Computed values

Ge-doped t-Hf0.5Zr0.5O2 (P42/nmc, 6.25% Ge on cation sites), on a (111) polar-phase template at -2% epitaxial strain, in its own energetically favored orientation, one Hf15Zr15Ge2O64 quasirandom configuration
functional: r²SCAN+rVV10
remark: the tetragonal cell is distorted, and is tetragonal only on average
density: 8.148 g/cm³
effective polar phonon frequency: 250 cm-1

Al-doped wurtzite ZnO with Al on 8.33% of cation sites and charge-compensating vacancies on 4.17% of cation sites, relaxed lattice parameters and positions (zero stress), one Zn42Al4O48 SQS, no configurational averaging
functional: r²SCAN+rVV10
density: 5.436 g/cm³
effective polar phonon frequency (perpendicular to c): 406 cm-1
effective polar phonon frequency (along c): 376 cm-1

polar orthorhombic (Pca21) ZrO2 with La on 6.25% of the cation sites and compensating vacancies on 1.56% of the O sites, (001) film at +2% biaxial strain, one quasi-random Zr30La2O63 cell
functional: r²SCAN+rVV10
density: 5.872 g/cm³
effective polar phonon frequency: 272 cm-1

ZrO2 in the monoclinic P21/c phase with cation-site fractions of 3.12% Al and 3.12% Ga and a compensating O-site vacancy fraction of 1.56%, relaxed lattice parameters and positions (zero stress), one Zr30AlGaO63 SQS, no configurational averaging
functional: r²SCAN+rVV10
density: 5.716 g/cm³
effective polar phonon frequency: 348 cm-1

solid Mg2(thd)2(dmamp)2, P-1 phase, molecular solid, 1 formula unit in each primitive cell
functional: rev-vdW-DF2
density: 1.101 g/cm³

monoclinic (P21/c) HfO2 with Sr on 3.12% of the cation sites and compensating vacancies on 1.56% of the O sites, clamped to the polar phase's (001) plane at 0% biaxial strain, in its own lowest orientation, one quasi-random Hf31SrO63 cell
functional: r²SCAN+rVV10
density: 10.047 g/cm³
effective polar phonon frequency: 341 cm-1

Ce-doped monoclinic ZrO2 (P21/c) with 12.5% of cation sites substituted, on a (001) polar-phase template at 0% epitaxial strain, in its own energetically favored orientation, one Zr28Ce4O64 quasirandom configuration
functional: r²SCAN+rVV10
density: 6.016 g/cm³
effective polar phonon frequency: 334 cm-1

polar orthorhombic (Pca21) HfO2 with Pb on 9.38% of the cation sites and compensating vacancies on 4.69% of the O sites, stress-free, one quasi-random Hf29Pb3O61 cell
functional: r²SCAN+rVV10
density: 10.406 g/cm³
effective polar phonon frequency: 288 cm-1

Sc-substituted wurtzite GaN (25% cation-site substitution), (0001) film, biaxial strain ε = -3%, one quasi-random cation arrangement in a Ga36Sc12N48 cell
functional: r²SCAN+rVV10
density: 5.559 g/cm³
effective polar phonon frequency (perpendicular to c): 573 cm-1
effective polar phonon frequency (along c): 533 cm-1

solid Ti(C5H12N3)2(C5H5)Cl (C5H12N3 has SMILES CN(C)C(=[N-])N(C)C), molecular crystal, SG P21/c, 4 f.u./primitive cell
functional: rev-vdW-DF2
density: 1.372 g/cm³
lattice constant along the unique axis: 13.687 Å

ZrO2, tetragonal, S.G. P42/nmc, epitaxially strained to the (001) plane of the polar phase at +2% biaxial strain, in its own lowest-energy orientation
functional: r²SCAN+rVV10
remark: the tetragonal cell is distorted, and is tetragonal only on average
density: 5.808 g/cm³
effective polar phonon frequency: 355 cm-1

Ir (No. 225), randomly located carbon interstitial defects (C_i), 5.8 defects per 100 lattice sites
functional: DFT-PBEsol
density: 22.0 g/cm³
volume change from the perfect crystal with as many sites (uncertain by 0.5 points or more): 3.3 %

solid Cu4(C3H5O2)3(O2CCF3) (C3H5O2 has SMILES CCC(=O)[O-]), molecular crystal in P-1 with Z = 2 in the primitive cell, ordered approximant of a disordered structure
functional: rev-vdW-DF2
density: 2.342 g/cm³

TiAl (P4/mmm), randomly placed Ti atoms on Al sites, 5.9 per 100 lattice sites, or 12% of the Al sites
functional: DFT-PBEsol
density: 4.04 g/cm³
volume change from the perfect crystal with as many sites (uncertain by 0.5 points or more): 0.7 %

barium-doped tetragonal HfO2 (space group P42/nmc) with Ba on 3.12% of its cation sites and compensating vacancies on 1.56% of its O sites, relaxed lattice parameters and positions (zero stress), one Hf31BaO63 SQS, no configurational averaging
functional: r²SCAN+rVV10
remark: the tetragonal cell is distorted, and is tetragonal only on average
density: 10.405 g/cm³
effective polar phonon frequency: 229 cm-1

wurtzite AlN with B on 4.17% of the cation sites, (0001) film at +1% biaxial strain, one quasi-random Al46B2N48 cell
functional: r²SCAN+rVV10
density: 3.248 g/cm³
effective polar phonon frequency (perpendicular to c): 654 cm-1
effective polar phonon frequency (along c): 613 cm-1

scandium-doped tetragonal ZrO2 (space group P42/nmc) with Sc on 6.25% of its cation sites and compensating vacancies on 1.56% of its O sites, on a (001) polar-phase template at -3% epitaxial strain, in its own energetically favored orientation, one Zr30Sc2O63 quasirandom configuration
functional: r²SCAN+rVV10
density: 6.089 g/cm³
effective polar phonon frequency: 249 cm-1

Mg-substituted wurtzite ZnO (33.3% cation-site substitution), relaxed lattice parameters and positions (zero stress), one Zn32Mg16O48 SQS, no configurational averaging
functional: r²SCAN+rVV10
density: 4.798 g/cm³
effective polar phonon frequency (perpendicular to c): 442 cm-1
effective polar phonon frequency (along c): 408 cm-1

tetragonal (P42/nmc) Hf0.5Zr0.5O2 with N on 1.56% of the anion sites and F on 1.56% of the anion sites, relaxed lattice parameters and positions (zero stress), one Hf16Zr16O62NF SQS, no configurational averaging
functional: r²SCAN+rVV10
density: 8.297 g/cm³
effective polar phonon frequency: 175 cm-1

Ru35Si65 in amorphous form, melt-quench model
functional: DFT-PBEsol
remark: a learned potential made the glass
density: 6.32 g/cm³

Ca-substituted wurtzite ZnO (8.33% cation-site substitution), (0001) film, biaxial strain ε = -1%, one quasi-random cation arrangement in a Zn44Ca4O48 cell
functional: r²SCAN+rVV10
density: 5.500 g/cm³
effective polar phonon frequency (perpendicular to c): 407 cm-1
effective polar phonon frequency (along c): 384 cm-1

holmium-doped Hf0.5Zr0.5O2, monoclinic P21/c polymorph, 6.25% cation-site substitution, 1.56% of O sites vacant as compensation, relaxed lattice parameters and positions (zero stress), one Hf15Zr15Ho2O63 SQS, no configurational averaging
functional: r²SCAN+rVV10
density: 7.954 g/cm³
effective polar phonon frequency: 344 cm-1

Al2Lu (No. 227), random distribution of aluminum vacancies, c = 5.9/100 per lattice site, or 9% relative to Al sites only
functional: DFT-PBEsol
density: 6.62 g/cm³
volume change from the perfect crystal with as many sites (uncertain by 0.5 points or more): -1.2 %

Al (No. 225), P randomly substituted for Al, 2.9 defects per 100 lattice sites
functional: DFT-PBEsol
density: 2.79 g/cm³
volume change from the perfect crystal with as many sites (uncertain by 0.5 points or more): -0.4 %